DFT results

- tetragonal SnCs2BrI5 in No. 107, Sb_Sn, 1/4 substitution: r2SCAN energy of substitution 0.8 eV
- chalcopyrite magnesium silicon nitride: LDA volume 10 Å³ per atom
- B1 sodium chloride (110), 6.0 Å thick film: PBE electron affinity (EA) 2.1 eV; vs expt.: NaCl (rock salt, Fm-3m): electron affinity = 0.5 eV (single crystal, from lowering of Na work function at Na colloids in NaCl, photoconductivity versus photoemission threshold)
- tetragonal potassium lanthanum titanium oxide KLaTi2O6 in No. 121: LDA electron band mass 0.94 m0
- Zn5S4Se in R3m: PBEsol0 calculated widest gap in the density of states around EF 3.397 eV, calculated HOMO-LUMO gap 3.397 eV
- orthorhombic W-Mo compound WMo2 (010) in No. 69, 8.9 Å thick film: PBEsol work function φ 4.8 eV
- Sc4CdPb in P-6m2, (11-20) surface, 7.5 Å film: PBEsol average nearest-neighbor distance ⟨dNN⟩ 2.953 Å, film thickness (nucleus to nucleus) 5.239 Å, minimum interatomic distance 2.819 Å
- orthorhombic ruthenium nickel silicide Ru3Ni2Si10 in No. 71: PBE N(E) within ~0.4 eV of EF 0.409 states/eV per atom
- zinc-blende copper(I) chloride (110), 16.8 Å thick film: r2SCAN (remark: doubtful: it includes the strain energy of another functional's geometry) surface energy -0.1 J m⁻²
- In5GaAl2N8 in Pm: GFN1-xTB (tight binding) volume 15 Å³ per atom
- monoclinic diphosphorus triselenide (P2Se3) in No. 14, ultrathin sheet, 1 ML: r2SCAN+D3(BJ) VBM depth below vacuum 5.7 eV
- trigonal Si2Sb3AsO14 in No. 143: r2SCAN formation energy from the elements -1.7 eV atom⁻¹